Calculated properties

formula	symmetry	system	functional	remark	zirconium-91 principal hyperfine coupling (smallest in magnitude) [MHz]	zirconium-91 principal hyperfine coupling (intermediate in magnitude) [MHz]	A(⁹¹Zr) principal value (largest in magnitude) [MHz]
monoclinic ZrO2	P21/c	Al-Y pair (Al_Zr–Y_Zr), charge -1, spin 1/2, about C1 symmetry, nucleus: Zr with 7 O at 2.03 to 2.35 Å, 2.17 Å from the atom with the most spin	DFT-HSE06	this charge is never the stable one; the isotropic part is numerically unsure by about 3 MHz; the isotropic part lacks core polarization	11.9	14.1	14.8